{"formula": "HfCu2S3", "sg": "#12", "xc": "SOGGA", "remark": "doubtful: it includes the strain energy of another functional's geometry", "formation energy [eV/atom]": -0.89}